InAl3As4 in No. 215, Ar interstitial, an ordered alloy by DFT-HSE06 → distance from the Ar atom to its nearest neighbour, Al (charge +2) 2.57 Å, distance from the Ar atom to its nearest neighbour, Al (charge 0) 2.64 Å